Simulation summary

clean Si(001)-2×1, band of the Si-H stretch of SiH bonded to three Si (one mode per cell) at the reacting site after the step H2O(g) → OH* + H* (at the two atoms of one dimer (bare Si and bare Si)), 2.4 nm² cell by DFT-PBEsol (remark: not checked against measurements; the product may have lower forms) → infrared intensity (per cell, field normal to the surface) 13 km/mol
(101)-oriented alpha-cristobalite SiO2 with 4.9 Q3 Si-OH surface sites per nm², band of the antisymmetric Si-O stretch of O bonded to C and Si (mixed with the skeletal bend at Si bonded to C and three O; one mode per cell) at the reacting site after the step O-H* + SiPh(OMe)3 → O-SiPh(OMe)2* + MeOH, A_cell = 1.6 nm² by r2SCAN+rVV10 (remark: not checked against measurements; the product may have lower forms) → infrared intensity (per cell, field normal to the surface) 0.3 km/mol
β-Si3N4(0001) with 6.0 NH2 and 6.0 NH per nm², band of the scissor of NH2 bonded to Si (5 modes per cell) at the reacting site before the step N-H* + Hf(NMe2)4 → N-Hf(NMe2)3* + HNMe2, 1.5 nm² cell by DFT-PBEsol (remark: not checked against measurements; rough, from few k-points) → infrared intensity (per cell, summed over both in-plane directions) 49 km/mol
Ge(100)-(2×1):H,OH (one of each per dimer, OH at the same end of every dimer in a row), band of the bend of GeH bonded to three Ge (2 modes per cell) at the reacting site before the step O-H* + Hf(NMe2)4 → O-Hf(NMe2)3* + HNMe2, A_cell = 1.3 nm² by r2SCAN+rVV10 (remark: not checked against measurements; this method's intensities are noisy on Si and Ge, and weak ones by twofold or more) → infrared intensity (per cell, field normal to the surface) 0.4 km/mol